DFT results

Cu2RbSe4Ta (I-4m2)
functional: r²SCAN+rVV10
area-averaged γ of the equilibrium crystal shape (ECS): 0.27 J m-2
surface area fraction of the dominant form on the equilibrium crystal shape: 80 %
flatness of the crystal's equilibrium form: 1
elongation of the equilibrium morphology: 2.31
energy of formation of a 5 nm nanocrystal: -0.742 eV per atom

CaCuLiS4Sn (I-4), face: (0 0 1)
functional: r²SCAN+rVV10
area-averaged γ of the equilibrium crystal shape (ECS): 0.54 J m-2
flatness of the crystal's equilibrium form: 1.29
elongation of the equilibrium morphology: 1
sphericity of the Wulff shape: 0.90
energy of formation of a 5 nm nanocrystal: -1.010 eV per atom
A({001})/A_total from the Wulff construction: 15 %

Al20F2Mg2Na4O33 (R-3m)
functional: DFT (r2SCAN)
area-averaged γ of the equilibrium crystal shape (ECS): 0.58 J m-2
surface area fraction of the dominant form on the equilibrium crystal shape: 68 %
flatness of the crystal's equilibrium form: 4.1
elongation of the equilibrium morphology: 1
sphericity of the Wulff shape: 0.64
energy of formation of a 5 nm nanocrystal: -3.111 eV per atom

NaNiO4V (Imma)
functional: DFT (r2SCAN)
area-averaged γ of the equilibrium crystal shape (ECS): 0.86 J m-2
surface area fraction of the dominant form on the equilibrium crystal shape: 39 %
flatness of the crystal's equilibrium form: 1
elongation of the equilibrium morphology: 1.02
sphericity of the Wulff shape: 0.92
energy of formation of a 5 nm nanocrystal: -2.022 eV per atom